{"compound": "aqueous cleavage of the Si-N bond of Si(NH2)3-NH2 (a cluster model of silicon nitride) by water (helped by NH4⁺)", "system": "with 3 extra explicit water molecules and 1 M etchant, via an associative route", "method": "r2SCAN-D4/SMD//B3LYP-D4", "remark": "this method missed its lab check; the change with temperature is unreliable; ωB97M-V's Si-N barriers are far below those from measured etch rates", "log10(k_Eyring/s⁻¹) per bond at 80 °C with 1 mol/L etchant": 6.2}
{"compound": "the aqueous cleavage of the Si-O bond of Si(OH)3-OSn(OH)3 (a cluster model of a silicate of Sn) by water", "system": "3 further explicit waters, in pure water, associative path", "method": "PBE0-D3(BJ)/SMD//B3LYP-D4", "remark": "this method missed its lab check; the change with temperature is unreliable; the metal has fewer neighbors than in many solids, so may react far more easily than its film; the metal may hold too few waters; forms with a further bridge, which can be much lower, were left out", "log₁₀(k_TST/s⁻¹) per bond (pure H₂O, 80 °C)": 2.8, "log₁₀(k_TST/s⁻¹) per bond (pure H₂O, 160 °C)": 4.6}
{"compound": "Sn-O bond-breaking step in wet etching of a tin-oxo resist by aqueous HF (cluster model Sn(OH)3-OSn(OH)2CH3)", "system": "1 M etchant, 3 more waters treated explicitly, bond from the metal to the incoming group forms first", "method": "LC-ωPBE-D3(BJ)/SMD//B3LYP-D4", "remark": "this method missed its lab check; the change with temperature is unreliable; rough, as its top isn't a saddle; the metal has fewer neighbors than in many solids, so may react far more easily than its film; the metal may hold too few waters; ωB97M-V's barriers on metals are below measured ones; forms with a further bridge, which can be much lower, were left out", "log10(k_Eyring/s⁻¹) per bond at 80 °C with 1 mol/L etchant": 7.4}
{"compound": "H3O⁺-assisted Si–O bond cleavage by HF in the low-k organosilicate cluster model Si(CH3)2F-OSiH3 in aqueous solution", "system": "explicit solvation by 3 extra waters, 1 molar etchant in preassociated form, direct channel, not via an adduct", "method": "r2SCAN-D4/SMD//B3LYP-D4", "remark": "this method missed its lab check; the change with temperature is unreliable; a lower path may exist", "log10 of the per-bond transition state theory rate in s⁻¹ at 80 °C with 1 M preformed etchant complex": -1.6}
{"compound": "SiF3–OSi(OH)3 + H2O (aqueous Si–O cleavage assisted by NH3, SiO2 cluster model)", "system": "with 3 extra explicit water molecules and 1 M etchant, via an associative route", "method": "ωB97M-V/C-PCM//B3LYP-D4", "remark": "this method missed its lab check; the change with temperature is unreliable", "log10(k_Eyring/s⁻¹) per bond at 80 °C with 1 mol/L etchant": 1.9}
{"compound": "aqueous cleavage of the Si-Si bond of SiH2-SiH2 in the ring SiH2(SiH2)3 (a cluster model of amorphous silicon) by HF", "system": "with 3 extra explicit water molecules and 1 M etchant, via an associative route", "method": "DLPNO-CCSD(T)/CBS//B3LYP-D4 plus ωB97M-V/SMD solvation", "remark": "this method missed its lab check; the change with temperature is unreliable", "log10(k_Eyring/s⁻¹) per bond at 80 °C with 1 mol/L etchant": -1.4}
{"compound": "scission by HF(aq) with CH3COOH(aq) of the Si–N bond in the Si(NH2)2F-NHSiH3 cluster model of SiN_x", "system": "3 more waters included explicitly, 1 mol dm⁻³ etchant with its components already associated, proceeds associatively", "method": "LC-ωPBE-D3(BJ)/SMD//B3LYP-D4", "remark": "this method missed its lab check; the change with temperature is unreliable; probably overstates the barrier, as another protonated group would leave first; ωB97M-V's Si-N barriers are far below those from measured etch rates", "log10 of the per-bond transition state theory rate in s⁻¹ at 80 °C with 1 M preformed etchant complex": 5.0}
{"compound": "silicon–chlorine bond hydrolysis in SiCl2(OH)-Cl by liquid water", "system": "associative pathway in pure water, 3 extra explicit H2O", "method": "r2SCAN-D4/SMD//B3LYP-D4", "remark": "this method missed its lab check; the change with temperature is unreliable", "log₁₀(k_TST/s⁻¹) per bond (pure H₂O, 80 °C)": 6.5, "log₁₀(k_TST/s⁻¹) per bond (pure H₂O, 160 °C)": 6.3}
{"compound": "the aqueous cleavage of the Si-O bond of Si(OH)3-OSi(OH)3 (a cluster model of SiO2) by HF2⁻", "system": "1 further explicit water, etchant at 1 mol/L, associative path", "method": "r2SCAN-D4/SMD//B3LYP-D4", "remark": "this method missed its lab check; the change with temperature is unreliable; with so few waters the separated reactants lie too high, so the etchant seems too reactive", "log10(k_Eyring/s⁻¹) per bond at 80 °C with 1 mol/L etchant": 6.6}
{"compound": "the aqueous cleavage of the Si-N bond of SiF3-NH2 (a cluster model of silicon nitride) by acid hydrolysis with H3O⁺", "system": "3 further explicit waters, etchant at 1 mol/L, associative path", "method": "PBE0-D3(BJ)/SMD//B3LYP-D4", "remark": "this method missed its lab check; the change with temperature is unreliable; probably too high, as the hydronium must stay beside the bond; ωB97M-V's Si-N barriers are far below those from measured etch rates", "log10(k_Eyring/s⁻¹) per bond at 80 °C with 1 mol/L etchant": 2.9, "log10(k_Eyring/s⁻¹) per bond at 160 °C with 1 mol/L etchant": 2.9}
{"compound": "H3O⁺-assisted hydrolysis of Si(CH3)2(OH)–OSiH3 (a cluster mimicking low-k organosilica) at the Si–O bond in water", "system": "with 3 extra explicit water molecules and 1 M etchant, via an associative route", "method": "PBE0-D3(BJ)/SMD//B3LYP-D4", "remark": "this method missed its lab check; the change with temperature is unreliable; probably too high, as the hydronium must stay beside the bond", "log10(k_Eyring/s⁻¹) per bond at 80 °C with 1 mol/L etchant": -4.1, "log10(k_Eyring/s⁻¹) per bond at 160 °C with 1 mol/L etchant": -2.8}
{"compound": "rupture of the Si–N linkage of Si(NH2)2F–NHSiH3 (a molecular model of silicon nitride) on reaction with the F⁻ ion in water", "system": "with 2 extra explicit water molecules and 1 M etchant, via an associative route", "method": "r2SCAN-D4/SMD//B3LYP-D4", "remark": "this method missed its lab check; the change with temperature is unreliable; ωB97M-V's Si-N barriers are far below those from measured etch rates", "log10(k_Eyring/s⁻¹) per bond at 80 °C with 1 mol/L etchant": 1.1}
{"compound": "the aqueous cleavage of the Si-O bond of Si(OH)2F-OSi(OH)3 (a cluster model of SiO2) by water (helped by H2PO4⁻)", "system": "3 further explicit waters, etchant at 1 mol/L, associative path", "method": "ωB97M-V/C-PCM//B3LYP-D4", "remark": "this method missed its lab check; the change with temperature is unreliable", "log10(k_Eyring/s⁻¹) per bond at 80 °C with 1 mol/L etchant": 2.4, "log10(k_Eyring/s⁻¹) per bond at 160 °C with 1 mol/L etchant": 4.0}
{"compound": "aqueous cleavage of the Si-O bond of Si(CH=CH2)(OH)2-OSiH3 (a cluster model of a low-k film or a silane's monolayer) by water (helped by H3PO4)", "system": "with 3 extra explicit water molecules and 1 M etchant, via an associative route", "method": "r2SCAN-D4/SMD//B3LYP-D4", "remark": "this method missed its lab check; the change with temperature is unreliable", "log10(k_Eyring/s⁻¹) per bond at 80 °C with 1 mol/L etchant": 0.3, "log10(k_Eyring/s⁻¹) per bond at 160 °C with 1 mol/L etchant": 0.4}
{"compound": "aqueous cleavage of the Si-O bond of Si(CH3)3-OSi(OH)3 (a cluster model of a silylated oxide or low-k film) by HF with H3PO4", "system": "explicit solvation by 3 extra waters, 1 molar etchant in preassociated form, direct channel, not via an adduct", "method": "LC-ωPBE-D3(BJ)/SMD//B3LYP-D4", "remark": "this method missed its lab check; the change with temperature is unreliable", "log10 of the per-bond transition state theory rate in s⁻¹ at 80 °C with 1 M preformed etchant complex": -2.5, "log10 of the per-bond transition state theory rate in s⁻¹ at 160 °C with 1 M preformed etchant complex": -1.6}
{"compound": "H3O⁺-mediated Ga–As bond hydrolysis in Ga(OH)2(H2O)–AsH2 (GaAs cluster model) in aqueous solution", "system": "hydrolytic pathway, 1 M etchant, 2 added explicit waters", "method": "LC-ωPBE-D3(BJ)/SMD//B3LYP-D4", "remark": "this method missed its lab check; the change with temperature is unreliable; the metal has fewer neighbors than in many solids, so may react far more easily than its film; the metal may hold too few waters; ωB97M-V's barriers on metals are below measured ones", "log10(k_Eyring/s⁻¹) per bond at 80 °C with 1 mol/L etchant": 4.5, "log10(k_Eyring/s⁻¹) per bond at 160 °C with 1 mol/L etchant": 5.4}
{"compound": "aqueous cleavage of the Si-Sb bond of SiH2(OH)-SbH2 (a cluster model of antimony-doped silicon) by HF2⁻", "system": "with 3 extra explicit water molecules and 1 M etchant, via an associative route", "method": "LC-ωPBE-D3(BJ)/SMD//B3LYP-D4", "remark": "this method missed its lab check; the change with temperature is unreliable; the vibrations don't confirm a saddle", "log10(k_Eyring/s⁻¹) per bond at 80 °C with 1 mol/L etchant": 4.1}
{"compound": "hydrolysis of the Ge-H bond of Ge(SiH3)3-H (SiGe cluster model) in water", "system": "direct pathway with no adduct intermediate, in pure water, 3 extra water molecules treated explicitly", "method": "DLPNO-CCSD(T)/CBS//B3LYP-D4 plus ωB97M-V/SMD solvation", "remark": "this method missed its lab check; the change with temperature is unreliable; ωB97M-V's barriers for Ge and SiGe are far above those from measured etch rates", "log₁₀(k_TST/s⁻¹) per bond (pure H₂O, 80 °C)": -20.3, "log₁₀(k_TST/s⁻¹) per bond (pure H₂O, 160 °C)": -15.5}
{"compound": "GaN etching in water (cluster Ga(OH)2(H2O)-NHGa(OH)2(H2O), Ga-N bond broken by 2 HF)", "system": "3 extra explicit H2O, [preassociated etchant] = 1 M, via initial coordination of the entering group to the metal", "method": "r2SCAN-D4/SMD//B3LYP-D4", "remark": "this method missed its lab check; the change with temperature is unreliable; rough, as its top isn't a saddle; the metal has fewer neighbors than in many solids, so may react far more easily than its film; the metal may hold too few waters; ωB97M-V's barriers on metals are below measured ones; forms with a further bridge, which can be much lower, were left out", "log10 of the per-bond transition state theory rate in s⁻¹ at 80 °C with 1 M preformed etchant complex": 2.8}
{"compound": "Si(OH)3–OSiH3 + H2O (aqueous Si–O cleavage assisted by H2SO4, SiO2 cluster model)", "system": "3 more waters included explicitly, 1 mol dm⁻³ etchant with its components already associated, proceeds associatively", "method": "r2SCAN-D4/SMD//B3LYP-D4", "remark": "this method missed its lab check; the change with temperature is unreliable", "log10 of the per-bond transition state theory rate in s⁻¹ at 80 °C with 1 M preformed etchant complex": 0.9, "log10 of the per-bond transition state theory rate in s⁻¹ at 160 °C with 1 M preformed etchant complex": 1.3}
{"compound": "aqueous cleavage of the Si-H bond of Si(SiH3)(CH3)(OH)-H (a cluster model of silicon with carbon) by HF2⁻", "system": "with 3 extra explicit water molecules and 1 M etchant, via an associative route", "method": "PBE0-D3(BJ)/SMD//B3LYP-D4", "remark": "this method missed its lab check; the change with temperature is unreliable", "log10(k_Eyring/s⁻¹) per bond at 80 °C with 1 mol/L etchant": 2.1}
{"compound": "the aqueous cleavage of the Si-Si bond of Si(OH)2F-SiH3 (a cluster model of silicon) by HF", "system": "3 further explicit waters, etchant at 1 mol/L, associative path", "method": "PBE0-D3(BJ)/SMD//B3LYP-D4", "remark": "this method missed its lab check; the change with temperature is unreliable", "log10(k_Eyring/s⁻¹) per bond at 80 °C with 1 mol/L etchant": -0.8}
{"compound": "Ga–As hydrolysis (cluster: Ga(OH)2(H2O)-AsH2, model for: GaAs, reagent and solvent: water)", "system": "neat H₂O, hydrolytic route, 3 added explicit H₂O", "method": "LC-ωPBE-D3(BJ)/SMD//B3LYP-D4", "remark": "this method missed its lab check; the change with temperature is unreliable; rough, as its top isn't a saddle; the metal has fewer neighbors than in many solids, so may react far more easily than its film; the metal may hold too few waters; ωB97M-V's barriers on metals are below measured ones", "log₁₀(k_TST/s⁻¹) per bond (pure H₂O, 80 °C)": -1.6, "log₁₀(k_TST/s⁻¹) per bond (pure H₂O, 160 °C)": -0.2}
{"compound": "Ge-H bond cleavage in Ge(SiH3)3-H (SiGe cluster model) by aqueous HF2⁻", "system": "microsolvated by 3 additional H2O, c(etchant) = 1 mol/L, direct path without an adduct", "method": "LC-ωPBE-D3(BJ)/SMD//B3LYP-D4", "remark": "this method missed its lab check; the change with temperature is unreliable; ωB97M-V's barriers for Ge and SiGe are far above those from measured etch rates", "log10(k_Eyring/s⁻¹) per bond at 80 °C with 1 mol/L etchant": -10.4}
{"compound": "the aqueous cleavage of the Si-N bond of Si(NH2)2(OH)-NHSiH3 (a cluster model of silicon nitride) by water (helped by HF)", "system": "3 further explicit waters, etchant at 1 mol/L, associative path", "method": "ωB97M-V/C-PCM//B3LYP-D4", "remark": "this method missed its lab check; the change with temperature is unreliable; probably overstates the barrier, as another protonated group would leave first; ωB97M-V's Si-N barriers are far below those from measured etch rates", "log10(k_Eyring/s⁻¹) per bond at 80 °C with 1 mol/L etchant": 4.0}
{"compound": "F⁻-mediated splitting of Si(OH)3-NHSi(CH3)3 (SiCN model cluster) at its Si–N bond under aqueous conditions", "system": "with 3 extra explicit water molecules and 1 M etchant, via an associative route", "method": "PBE0-D3(BJ)/SMD//B3LYP-D4", "remark": "this method missed its lab check; the change with temperature is unreliable; ωB97M-V's Si-N barriers are far below those from measured etch rates", "log10(k_Eyring/s⁻¹) per bond at 80 °C with 1 mol/L etchant": 1.0}
{"compound": "the aqueous cleavage of the Si-O bond of Si(OH)2F-OSiH3 (a cluster model of SiO2) by water (helped by F⁻)", "system": "3 further explicit waters, etchant at 1 mol/L, associative path", "method": "DLPNO-CCSD(T)/CBS//B3LYP-D4 plus ωB97M-V/SMD solvation", "remark": "this method missed its lab check; the change with temperature is unreliable", "log10(k_Eyring/s⁻¹) per bond at 80 °C with 1 mol/L etchant": 4.4}
{"compound": "oxidation of the Ge–Si bond in the SiGe cluster model GeH3-SiH3 by H2O2 in aqueous solution", "system": "microsolvated by 3 additional H2O, c(etchant) = 1 mol/L, oxidation in multiple steps", "method": "DLPNO-CCSD(T)/CBS//B3LYP-D4 plus ωB97M-V/SMD solvation", "remark": "this method missed its lab check; the change with temperature is unreliable; ωB97M-V's barriers for Ge and SiGe are far above those from measured etch rates", "log10(k_Eyring/s⁻¹) per bond at 80 °C with 1 mol/L etchant": -9.7}
{"compound": "OH⁻-induced splitting of WO2(OH)-OWO2OH (WO3 model cluster) at its W–O bond under aqueous conditions", "system": "hydrolytic pathway, 1 M etchant, 4 added explicit waters", "method": "PBE0-D3(BJ)/SMD//B3LYP-D4", "remark": "this method missed its lab check; the change with temperature is unreliable; the metal has fewer neighbors than in many solids, so may react far more easily than its film; the metal may hold too few waters; ωB97M-V's barriers on metals are below measured ones; forms with a further bridge, which can be much lower, were left out", "log10(k_Eyring/s⁻¹) per bond at 80 °C with 1 mol/L etchant": 7.7}
{"compound": "aqueous cleavage of the Si-N bond of Si(NH2)2F-NHSiH3 (a cluster model of silicon nitride) by water (helped by NH4⁺)", "system": "with 3 extra explicit water molecules and 1 M etchant, via an associative route", "method": "PBE0-D3(BJ)/SMD//B3LYP-D4", "remark": "this method missed its lab check; the change with temperature is unreliable; ωB97M-V's Si-N barriers are far below those from measured etch rates", "log10(k_Eyring/s⁻¹) per bond at 80 °C with 1 mol/L etchant": 5.1}
{"compound": "Si–Si bond scission by HF2⁻ in water for the silicon model cluster Si(OH)3–SiH3", "system": "with 4 extra explicit water molecules and 1 M etchant, via an associative route", "method": "r2SCAN-D4/SMD//B3LYP-D4", "remark": "this method missed its lab check; the change with temperature is unreliable", "log10(k_Eyring/s⁻¹) per bond at 80 °C with 1 mol/L etchant": 4.3}
{"compound": "splitting of the silicon–nitrogen bond of Si(NH2)2-NH in the Si(NH2)2NH(SiH2NH) ring, a molecular model of silicon nitride, on reaction with H3PO4 in water", "system": "with 3 extra explicit water molecules and 1 M etchant, via an associative route", "method": "ωB97M-V/C-PCM//B3LYP-D4", "remark": "this method missed its lab check; the change with temperature is unreliable; ωB97M-V's Si-N barriers are far below those from measured etch rates", "log10(k_Eyring/s⁻¹) per bond at 80 °C with 1 mol/L etchant": 8.8, "log10(k_Eyring/s⁻¹) per bond at 160 °C with 1 mol/L etchant": 7.6}